Simulation summary

MS0 predicts that La2YMg in Pmmm has an average DOS within approximately ±0.2 eV of the Fermi level of 1.154 states/eV per atom and an average electron speed at the Fermi level of 2.607 10⁵ m/s. WC predicts that GaIrNSr2 in #123 has an average DOS within approximately ±0.2 eV of the Fermi level of 0.583 states/eV per atom. DFT-PBEsol predicts that GaInTe in #156 (+2% strain along [0001], no Poisson relaxation) has an average DOS within approximately ±0.2 eV of the Fermi level of 0.335 states/eV per atom, an average electron speed at the Fermi level of 8.816 10⁵ m/s, an E_strained − E_unstrained of 1.847 meV/atom and a uniaxial stress (+ tensile, − compressive) of 1.100 GPa. vdW-DF3-opt2 predicts that AlCu3 in #194 has an average DOS within approximately ±0.2 eV of the Fermi level of 0.316 states/eV per atom. r2SCAN+rVV10 predicts that CSi3 in #186 has an average DOS within approximately ±0.2 eV of the Fermi level of 0.139 states/eV per atom. WC gives CaInMg in #139 an average DOS within approximately ±0.2 eV of the Fermi level of 0.706 states/eV per atom. AM05 predicts that HfGe in P63/mmc (started as NiAs type) has an average DOS within approximately ±0.2 eV of the Fermi level of 0.374 states/eV per atom, an average electron speed at the Fermi level of 4.436 10⁵ m/s and a ΔE (vs. Fm-3m phase) of 125.3 meV/atom. DFT-r2SCAN predicts that Mo2TaTi in #65 has an average DOS within approximately ±0.2 eV of the Fermi level of 1.073 states/eV per atom, an average electron speed at the Fermi level of 4.097 10⁵ m/s, a Drude ħω_p (rms average over x, y and z) of 6.643 eV and a bulk resistivity × MFP, directional mean of 6.070 10⁻¹⁶ Ω m². DFT-HSE06 gives PdPtScZn in #216 an average DOS within approximately ±0.2 eV of the Fermi level of 0.416 states/eV per atom and an average electron speed at the Fermi level of 7.301 10⁵ m/s. DFT-PBEsol predicts that Co2FeNPd in #123 has an average DOS within approximately ±0.2 eV of the Fermi level of 0.913 states/eV per atom, a spin polarization around the Fermi energy of -60.94 %, a Voigt–Reuss–Hill shear modulus of 109.6 GPa, a Young's modulus E in the Hill approximation of 284.9 GPa, a single-crystal elastic constant C11 of 431.1 GPa and a single-crystal elastic constant C12 of 152.9 GPa. DFT-r2SCAN predicts that RuPt in P4/mmm (on the lattice of CoPt) has an average DOS within approximately ±0.2 eV of the Fermi level of 1.180 states/eV per atom and an average electron speed at the Fermi level of 5.670 10⁵ m/s. r2SCAN+rVV10 predicts that Al2CoNi in #123 (lattice fixed to that of CoNiZn2) has an average DOS within approximately ±0.2 eV of the Fermi level of 0.299 states/eV per atom and an average electron speed at the Fermi level of 6.264 10⁵ m/s.